Mo3Si (Pm-3n, no. 223), free-standing (100) nanofilm (thickness 1.16 nm), 9-atomic-layer film, mixed Mo–Si termination at each surface
functional: r2SCAN
remark: not checked against measurements
formation energy per atom relative to the bulk compound at 0 K (chemical potential of excess atoms taken from silicon in the diamond structure): 0.372 eV atom⁻¹
E_excess/A_nominal at 0 K (surplus atoms vs. diamond Si): 2.37 J/m²

VSi2 (P6_222, no. 180), free-standing (0001) nanofilm (thickness 1.48 nm), 7-atomic-layer-thick film
functional: RPBE on rescaled r2SCAN geometries
remark: not checked against measurements
energy ΔE above the bulk crystalline phase (T = 0 K): 0.209 eV atom⁻¹
surface excess energy based on nominal area at 0 K: 1.93 J/m²

ZrSi2 (Cmcm, no. 63), suspended 0.42 nm diameter [001]-oriented nanowire, ZrSi2 per period, 3 atoms in total
functional: r2SCAN
remark: not checked against measurements; magnetic here, unlike the bulk, perhaps spuriously
energy ΔE above the bulk crystalline phase (T = 0 K): 2.190 eV atom⁻¹
surface excess energy based on nominal area at 0 K: 2.19 J/m²

NbSi2 (P6_222, no. 180), free-standing (0001) nanofilm (thickness 1.76 nm), 8-atomic-layer-thick film
functional: PBEsol on rescaled r2SCAN geometries
remark: not checked against measurements
energy ΔE above the bulk crystalline phase (T = 0 K): 0.259 eV atom⁻¹
surface excess energy based on nominal area at 0 K: 2.51 J/m²